AM05 gives a Ta dopant on a Co site (Ta_{Co}) in CoPt3 (Pm-3m, No. 221) (site fraction 1/8) a density of states within about 0.4 eV of the Fermi level of 1.375 states/eV per atom, a spin polarisation near the Fermi level of -44.92 % and a largest spin moment on one atom of 2.016 μB.